Q: What does DFT-LDA give for Pb₄AsI₅ (#12)?
A: The volume is 36.1 Å³/atom.

Q: What does HSE06 hybrid DFT give for MnK₂Cl₄Br₂ (#139)?
A: The volume is 28.3 Å³/atom.